Simulation summary

When the Be_Ga–F_i center in hexagonal gallium nitride (in its lowest form at each charge) is calculated with DFT-HSE06 (remark: a charge isn't stable at this strain; not checked against measurements), the formation energy at +2% (001) biaxial strain relative to the unstrained crystal, charge state -1, Fermi level at the valence band maximum is 78 meV.